{"formula": "orthorhombic HgS₃Se₂Zn₄", "sg": "#44", "case": "+2.4% biaxial strain in the (100) plane", "xc": "Stillinger-Weber (force field)", "energy relative to the unstrained cell [meV/atom]": 9.063, "mean in-plane stress, positive in tension [GPa]": 2.676}
{"formula": "rhombohedral Ba₃Se₄Zn", "sg": "#167", "case": "+1.6% uniaxial strain along [0001]", "xc": "SevenNet-0+D3(BJ) (machine-learned potential)", "energy relative to the unstrained cell [meV/atom]": 1.173, "uniaxial stress, positive in tension [GPa]": 0.699}
{"formula": "rhombohedral Co₃Ni₂Pd₂", "sg": "#160", "case": "-2% biaxial strain in the (11-20) plane", "xc": "EAM (force field)", "energy relative to the unstrained cell [meV/atom]": 8.658, "mean in-plane stress, positive in tension [GPa]": -5.665}
{"formula": "CuIn2Bi", "sg": "R3m", "case": "+2.4% biaxial strain in the (0001) plane", "xc": "r2SCAN", "remark": "doubtful", "energy relative to the unstrained cell [meV/atom]": 6.669}